According to HSE06 + Boltzmann transport with a constant mean free path, orthorhombic WTe2 (relaxed using the r2SCAN functional, a the shortest axis and c the longest) (remark: not checked against measurements; without dispersion, so weakly bound layers or chains may lie too far apart; its Fermi surface is small, so slight doping could change this greatly; this method found a gap on its coarse mesh, which may be false) has an orbital MR (B ⊥ I, Bλ = 100 T nm, three-axis average) of 5.4 %, an orbital MR (B ⊥ I, Bλ = 1000 T nm, three-axis average) of 270 %, an orbital contribution to the longitudinal magnetoresistance at Bλ = 100 T nm, averaged over x, y and z of 1.7 % and an orbital contribution to the longitudinal magnetoresistance at Bλ = 1000 T nm, averaged over x, y and z of 14 %.

According to HSE06 + Boltzmann transport with a constant mean free path, Lu4Rh7Ge6 (Im-3m) (DFT-r2SCAN optimised crystal structure) (remark: not checked against measurements) has an orbital MR (B ⊥ I, Bλ = 100 T nm, three-axis average) of 2.3 %, an orbital MR (B ⊥ I, Bλ = 1000 T nm, three-axis average) of 51 %, an orbital contribution to the longitudinal magnetoresistance at Bλ = 100 T nm, averaged over x, y and z of 1.2 % and an orbital contribution to the longitudinal magnetoresistance at Bλ = 1000 T nm, averaged over x, y and z of 19 %.

At the LAK + Boltzmann transport with a constant mean free path level, W (DFT-r2SCAN optimised crystal structure) (remark: not checked against measurements) shows an orbital MR (B ⊥ I, Bλ = 100 T nm, three-axis average) of 0.99 %, an orbital MR (B ⊥ I, Bλ = 1000 T nm, three-axis average) of 31 %, an orbital contribution to the longitudinal magnetoresistance at Bλ = 100 T nm, averaged over x, y and z of 0.043 % and an orbital contribution to the longitudinal magnetoresistance at Bλ = 1000 T nm, averaged over x, y and z of 0.62 %.

At the PBEsol + Boltzmann transport with a constant mean free path level, Mo3Se4 (R-3) (DFT-r2SCAN optimised crystal structure) (remark: not checked against measurements) shows an orbital MR (B ⊥ I, Bλ = 100 T nm, three-axis average) of 4.3 %, an orbital MR (B ⊥ I, Bλ = 1000 T nm, three-axis average) of 110 %, an orbital contribution to the longitudinal magnetoresistance at Bλ = 100 T nm, averaged over x, y and z of 2.7 % and an orbital contribution to the longitudinal magnetoresistance at Bλ = 1000 T nm, averaged over x, y and z of 47 %.

According to r2SCAN + Boltzmann transport with a constant mean free path, YPdGe (Imm2) (r2SCAN cell and atomic positions, with b > c > a) (remark: not checked against measurements) has an orbital MR (B ⊥ I, Bλ = 100 T nm, three-axis average) of 3.7 %, an orbital MR (B ⊥ I, Bλ = 1000 T nm, three-axis average) of 93 %, an orbital contribution to the longitudinal magnetoresistance at Bλ = 100 T nm, averaged over x, y and z of 1.3 % and an orbital contribution to the longitudinal magnetoresistance at Bλ = 1000 T nm, averaged over x, y and z of 21 %.

According to r2SCAN with spin–orbit coupling + Boltzmann transport with a constant mean free path, antiperovskite La3AlN (Pm-3m) (DFT-r2SCAN optimised crystal structure) (remark: not checked against measurements; without dispersion, so weakly bound layers or chains may lie too far apart) has an orbital MR (B ⊥ I, Bλ = 100 T nm, three-axis average) of 1.0 %, an orbital MR (B ⊥ I, Bλ = 1000 T nm, three-axis average) of 24 %, an orbital contribution to the longitudinal magnetoresistance at Bλ = 100 T nm, averaged over x, y and z of 0.33 % and an orbital contribution to the longitudinal magnetoresistance at Bλ = 1000 T nm, averaged over x, y and z of 4.3 %.

According to r2SCAN + Boltzmann transport with a constant mean free path, Y2Ru3Ge5 (Ibam) (relaxed using the r2SCAN functional, c the shortest axis and b the longest) (remark: not checked against measurements) has an orbital MR (B ⊥ I, Bλ = 100 T nm, three-axis average) of 7.5 %, an orbital MR (B ⊥ I, Bλ = 1000 T nm, three-axis average) of 160 %, an orbital contribution to the longitudinal magnetoresistance at Bλ = 100 T nm, averaged over x, y and z of 3.3 % and an orbital contribution to the longitudinal magnetoresistance at Bλ = 1000 T nm, averaged over x, y and z of 30 %.

According to r2SCAN + Boltzmann transport with a constant mean free path, Sc2Ni (Fd-3m) (r2SCAN structure) (remark: not checked against measurements) has an orbital MR (B ⊥ I, Bλ = 100 T nm, three-axis average) of 2.2 %, an orbital MR (B ⊥ I, Bλ = 1000 T nm, three-axis average) of 51 %, an orbital contribution to the longitudinal magnetoresistance at Bλ = 100 T nm, averaged over x, y and z of 0.97 % and an orbital contribution to the longitudinal magnetoresistance at Bλ = 1000 T nm, averaged over x, y and z of 17 %.

At the r2SCAN with spin–orbit coupling + Boltzmann transport with a constant mean free path level, rock-salt ScBi (Fm-3m) (r2SCAN structure) (remark: not checked against measurements; without dispersion, so weakly bound layers or chains may lie too far apart) shows an orbital MR (B ⊥ I, Bλ = 100 T nm, three-axis average) of 1.0 %, an orbital MR (B ⊥ I, Bλ = 1000 T nm, three-axis average) of 59 %, an orbital contribution to the longitudinal magnetoresistance at Bλ = 100 T nm, averaged over x, y and z of 0.067 % and an orbital contribution to the longitudinal magnetoresistance at Bλ = 1000 T nm, averaged over x, y and z of 1.9 %.

According to PBEsol + Boltzmann transport with a constant mean free path, MoPt (Pmma) (after r2SCAN structural relaxation, unit cell with b < a < c) (remark: not checked against measurements) has an orbital MR (B ⊥ I, Bλ = 100 T nm, three-axis average) of 0.78 %, an orbital MR (B ⊥ I, Bλ = 1000 T nm, three-axis average) of 26 %, an orbital contribution to the longitudinal magnetoresistance at Bλ = 100 T nm, averaged over x, y and z of 0.27 % and an orbital contribution to the longitudinal magnetoresistance at Bλ = 1000 T nm, averaged over x, y and z of 5.9 %.

According to r2SCAN + Boltzmann transport with a constant mean free path, YRe2 (P63/mmc) (DFT-r2SCAN optimised crystal structure) (remark: not checked against measurements) has an orbital MR (B ⊥ I, Bλ = 100 T nm, three-axis average) of 2.2 %, an orbital MR (B ⊥ I, Bλ = 1000 T nm, three-axis average) of 51 %, an orbital contribution to the longitudinal magnetoresistance at Bλ = 100 T nm, averaged over x, y and z of 0.89 % and an orbital contribution to the longitudinal magnetoresistance at Bλ = 1000 T nm, averaged over x, y and z of 11 %.

At the r2SCAN + Boltzmann transport with a constant mean free path level, LaRuSi (P4/nmm) (DFT-r2SCAN optimised crystal structure) (remark: not checked against measurements) shows an orbital MR (B ⊥ I, Bλ = 100 T nm, three-axis average) of 0.58 %, an orbital MR (B ⊥ I, Bλ = 1000 T nm, three-axis average) of 24 %, an orbital contribution to the longitudinal magnetoresistance at Bλ = 100 T nm, averaged over x, y and z of 0.38 % and an orbital contribution to the longitudinal magnetoresistance at Bλ = 1000 T nm, averaged over x, y and z of 12 %.

At the LAK + Boltzmann transport with a constant mean free path level, C15 CaPd2 (Fd-3m) (DFT-r2SCAN optimised crystal structure) (remark: not checked against measurements) shows an orbital MR (B ⊥ I, Bλ = 100 T nm, three-axis average) of 2.2 %, an orbital MR (B ⊥ I, Bλ = 1000 T nm, three-axis average) of 70 %, an orbital contribution to the longitudinal magnetoresistance at Bλ = 100 T nm, averaged over x, y and z of 1.2 % and an orbital contribution to the longitudinal magnetoresistance at Bλ = 1000 T nm, averaged over x, y and z of 25 %.

According to PBEsol + Boltzmann transport with a constant mean free path, PdCu4 (P42/m) (DFT-r2SCAN optimised crystal structure) (remark: not checked against measurements) has an orbital MR (B ⊥ I, Bλ = 100 T nm, three-axis average) of 7.1 %, an orbital MR (B ⊥ I, Bλ = 1000 T nm, three-axis average) of 110 %, an orbital contribution to the longitudinal magnetoresistance at Bλ = 100 T nm, averaged over x, y and z of 4.0 % and an orbital contribution to the longitudinal magnetoresistance at Bλ = 1000 T nm, averaged over x, y and z of 47 %.

According to HSE06 + Boltzmann transport with a constant mean free path, ZrIr3B4 (P63/m) (DFT-r2SCAN optimised crystal structure) (remark: not checked against measurements) has an orbital MR (B ⊥ I, Bλ = 100 T nm, three-axis average) of 0.80 %, an orbital MR (B ⊥ I, Bλ = 1000 T nm, three-axis average) of 31 %, an orbital contribution to the longitudinal magnetoresistance at Bλ = 100 T nm, averaged over x, y and z of 0.53 % and an orbital contribution to the longitudinal magnetoresistance at Bλ = 1000 T nm, averaged over x, y and z of 19 %.

At the r2SCAN with spin–orbit coupling + Boltzmann transport with a constant mean free path level, Ni2In3 (P-3m1) (r2SCAN structure) (remark: not checked against measurements) shows an orbital MR (B ⊥ I, Bλ = 100 T nm, three-axis average) of 0.88 %, an orbital MR (B ⊥ I, Bλ = 1000 T nm, three-axis average) of 29 %, an orbital contribution to the longitudinal magnetoresistance at Bλ = 100 T nm, averaged over x, y and z of 0.40 % and an orbital contribution to the longitudinal magnetoresistance at Bλ = 1000 T nm, averaged over x, y and z of 8.2 %.

At the LAK + Boltzmann transport with a constant mean free path level, ScZn12 (I4/mmm) (r2SCAN structure) (remark: not checked against measurements) shows an orbital MR (B ⊥ I, Bλ = 100 T nm, three-axis average) of 2.9 %, an orbital MR (B ⊥ I, Bλ = 1000 T nm, three-axis average) of 72 %, an orbital contribution to the longitudinal magnetoresistance at Bλ = 100 T nm, averaged over x, y and z of 1.8 % and an orbital contribution to the longitudinal magnetoresistance at Bλ = 1000 T nm, averaged over x, y and z of 32 %.

At the r2SCAN with spin–orbit coupling + Boltzmann transport with a constant mean free path level, Li2Tl (Cmcm) (r2SCAN cell and atomic positions, with b > c > a) (remark: not checked against measurements) shows an orbital MR (B ⊥ I, Bλ = 100 T nm, three-axis average) of 1.2 %, an orbital MR (B ⊥ I, Bλ = 1000 T nm, three-axis average) of 31 %, an orbital contribution to the longitudinal magnetoresistance at Bλ = 100 T nm, averaged over x, y and z of 0.36 % and an orbital contribution to the longitudinal magnetoresistance at Bλ = 1000 T nm, averaged over x, y and z of 13 %.

According to r2SCAN with spin–orbit coupling + Boltzmann transport with a constant mean free path, L12 ZrPt3 (Pm-3m) (r2SCAN structure) (remark: not checked against measurements) has an orbital MR (B ⊥ I, Bλ = 100 T nm, three-axis average) of 1.3 %, an orbital MR (B ⊥ I, Bλ = 1000 T nm, three-axis average) of 71 %, an orbital contribution to the longitudinal magnetoresistance at Bλ = 100 T nm, averaged over x, y and z of 0.063 % and an orbital contribution to the longitudinal magnetoresistance at Bλ = 1000 T nm, averaged over x, y and z of 0.60 %.

According to PBEsol + Boltzmann transport with a constant mean free path, Y2Ir3Ge5 (Ibam) (r2SCAN structure, axes c < a < b) (remark: not checked against measurements) has an orbital MR (B ⊥ I, Bλ = 100 T nm, three-axis average) of 4.3 %, an orbital MR (B ⊥ I, Bλ = 1000 T nm, three-axis average) of 89 %, an orbital contribution to the longitudinal magnetoresistance at Bλ = 100 T nm, averaged over x, y and z of 2.1 % and an orbital contribution to the longitudinal magnetoresistance at Bλ = 1000 T nm, averaged over x, y and z of 27 %.

At the LAK + Boltzmann transport with a constant mean free path level, La3Cu4P4O2 (I4/mmm) (DFT-r2SCAN optimised crystal structure) (remark: not checked against measurements) shows an orbital MR (B ⊥ I, Bλ = 100 T nm, three-axis average) of 1.1 %, an orbital MR (B ⊥ I, Bλ = 1000 T nm, three-axis average) of 44 %, an orbital contribution to the longitudinal magnetoresistance at Bλ = 100 T nm, averaged over x, y and z of 0.40 % and an orbital contribution to the longitudinal magnetoresistance at Bλ = 1000 T nm, averaged over x, y and z of 6.5 %.

According to r2SCAN with spin–orbit coupling + Boltzmann transport with a constant mean free path, Zr5InPb3 (P63/mcm) (DFT-r2SCAN optimised crystal structure) (remark: not checked against measurements) has an orbital MR (B ⊥ I, Bλ = 100 T nm, three-axis average) of 3.8 %, an orbital MR (B ⊥ I, Bλ = 1000 T nm, three-axis average) of 66 %, an orbital contribution to the longitudinal magnetoresistance at Bλ = 100 T nm, averaged over x, y and z of 1.5 % and an orbital contribution to the longitudinal magnetoresistance at Bλ = 1000 T nm, averaged over x, y and z of 20 %.

At the r2SCAN + Boltzmann transport with a constant mean free path level, NaIrO3 (Cmcm) (r2SCAN structure, axes a < c < b) (remark: not checked against measurements) shows an orbital MR (B ⊥ I, Bλ = 100 T nm, three-axis average) of 1.1 %, an orbital MR (B ⊥ I, Bλ = 1000 T nm, three-axis average) of 32 %, an orbital contribution to the longitudinal magnetoresistance at Bλ = 100 T nm, averaged over x, y and z of 0.91 % and an orbital contribution to the longitudinal magnetoresistance at Bλ = 1000 T nm, averaged over x, y and z of 19 %.

At the HSE06 + Boltzmann transport with a constant mean free path level, Ca2InN (Cmcm) (r2SCAN cell and atomic positions, with b > c > a) (remark: not checked against measurements) shows an orbital MR (B ⊥ I, Bλ = 100 T nm, three-axis average) of 1.9 %, an orbital MR (B ⊥ I, Bλ = 1000 T nm, three-axis average) of 65 %, an orbital contribution to the longitudinal magnetoresistance at Bλ = 100 T nm, averaged over x, y and z of 0.54 % and an orbital contribution to the longitudinal magnetoresistance at Bλ = 1000 T nm, averaged over x, y and z of 14 %.

At the HSE06 + Boltzmann transport with a constant mean free path level, LuPdGa (Pnma) (after r2SCAN structural relaxation, unit cell with b < a < c) (remark: not checked against measurements) shows an orbital MR (B ⊥ I, Bλ = 100 T nm, three-axis average) of 2.3 %, an orbital MR (B ⊥ I, Bλ = 1000 T nm, three-axis average) of 50 %, an orbital contribution to the longitudinal magnetoresistance at Bλ = 100 T nm, averaged over x, y and z of 1.1 % and an orbital contribution to the longitudinal magnetoresistance at Bλ = 1000 T nm, averaged over x, y and z of 19 %.

At the HSE06 + Boltzmann transport with a constant mean free path level, rutile NbO2 (DFT-r2SCAN optimised crystal structure) (remark: not checked against measurements; the lattice has imaginary phonons at 295 K in one or more functionals) shows an orbital MR (B ⊥ I, Bλ = 100 T nm, three-axis average) of 0.23 %, an orbital MR (B ⊥ I, Bλ = 1000 T nm, three-axis average) of 14 %, an orbital contribution to the longitudinal magnetoresistance at Bλ = 100 T nm, averaged over x, y and z of 0.077 % and an orbital contribution to the longitudinal magnetoresistance at Bλ = 1000 T nm, averaged over x, y and z of 3.3 %.

According to HSE06 + Boltzmann transport with a constant mean free path, CsCl-type MgAu (DFT-r2SCAN optimised crystal structure) (remark: not checked against measurements) has an orbital MR (B ⊥ I, Bλ = 100 T nm, three-axis average) of 0.62 %, an orbital MR (B ⊥ I, Bλ = 1000 T nm, three-axis average) of 19 %, an orbital contribution to the longitudinal magnetoresistance at Bλ = 100 T nm, averaged over x, y and z of 0.17 % and an orbital contribution to the longitudinal magnetoresistance at Bλ = 1000 T nm, averaged over x, y and z of 5.9 %.

According to HSE06 + Boltzmann transport with a constant mean free path, Heusler LuPd2In (Fm-3m) (DFT-r2SCAN optimised crystal structure) (remark: not checked against measurements) has an orbital MR (B ⊥ I, Bλ = 100 T nm, three-axis average) of 1.1 %, an orbital MR (B ⊥ I, Bλ = 1000 T nm, three-axis average) of 30 %, an orbital contribution to the longitudinal magnetoresistance at Bλ = 100 T nm, averaged over x, y and z of 0.37 % and an orbital contribution to the longitudinal magnetoresistance at Bλ = 1000 T nm, averaged over x, y and z of 10 %.

According to HSE06 + Boltzmann transport with a constant mean free path, L12 NbRu3 (DFT-r2SCAN optimised crystal structure) (remark: not checked against measurements) has an orbital MR (B ⊥ I, Bλ = 100 T nm, three-axis average) of 0.66 %, an orbital MR (B ⊥ I, Bλ = 1000 T nm, three-axis average) of 19 %, an orbital contribution to the longitudinal magnetoresistance at Bλ = 100 T nm, averaged over x, y and z of 0.32 % and an orbital contribution to the longitudinal magnetoresistance at Bλ = 1000 T nm, averaged over x, y and z of 5.6 %.

At the r2SCAN with spin–orbit coupling + Boltzmann transport with a constant mean free path level, L12 Pt3Ga (Pm-3m) (r2SCAN structure) (remark: not checked against measurements; the lattice has imaginary phonons at 295 K in one or more functionals) shows an orbital MR (B ⊥ I, Bλ = 100 T nm, three-axis average) of 0.55 %, an orbital MR (B ⊥ I, Bλ = 1000 T nm, three-axis average) of 24 %, an orbital contribution to the longitudinal magnetoresistance at Bλ = 100 T nm, averaged over x, y and z of 0.36 % and an orbital contribution to the longitudinal magnetoresistance at Bλ = 1000 T nm, averaged over x, y and z of 16 %.

According to HSE06 + Boltzmann transport with a constant mean free path, LaGa2 (P6/mmm) (DFT-r2SCAN optimised crystal structure) (remark: not checked against measurements; the lattice has imaginary phonons at 295 K in one or more functionals) has an orbital MR (B ⊥ I, Bλ = 100 T nm, three-axis average) of 0.66 %, an orbital MR (B ⊥ I, Bλ = 1000 T nm, three-axis average) of 26 %, an orbital contribution to the longitudinal magnetoresistance at Bλ = 100 T nm, averaged over x, y and z of 0.27 % and an orbital contribution to the longitudinal magnetoresistance at Bλ = 1000 T nm, averaged over x, y and z of 13 %.

At the LAK + Boltzmann transport with a constant mean free path level, Sc4Ir7Ge6 (Im-3m) (DFT-r2SCAN optimised crystal structure) (remark: not checked against measurements) shows an orbital MR (B ⊥ I, Bλ = 100 T nm, three-axis average) of 0.48 %, an orbital MR (B ⊥ I, Bλ = 1000 T nm, three-axis average) of 20 %, an orbital contribution to the longitudinal magnetoresistance at Bλ = 100 T nm, averaged over x, y and z of 0.33 % and an orbital contribution to the longitudinal magnetoresistance at Bλ = 1000 T nm, averaged over x, y and z of 10 %.